Calculated properties

| compound | space group | theory | strongest infrared line [cm-1] | strongest infrared line's intensity [km/mol] | total infrared intensity [km/mol] | highest polar longitudinal frequency [cm-1] |
|---|---|---|---|---|---|---|
| Ba₂Ta₆O₂₁Se₂ | C2/m | DFT (r2SCAN) | 621 | 8219 | 48394 | 1013 |
| Ag₂Sr₂SeSF₂ | P4mm | DFT (r2SCAN) | 228 | 560 | 2130 | 372 |